First-principles data

[PBEsol] asymmetric Σ17 (1 -5 5)/(-7 -1 1) boundary between fluorite CoSi2 grains misoriented by 61.9° with oxygen in interstitial boundary sites, site 70 of 77, sorted from most to least stable with an ML potential, 0.99 solute atoms nm⁻² (remark: not checked against measurements; may depend on the cell's size): segregation energy from its most stable site in bulk CoSi2 (negative if bound) = 0.82 eV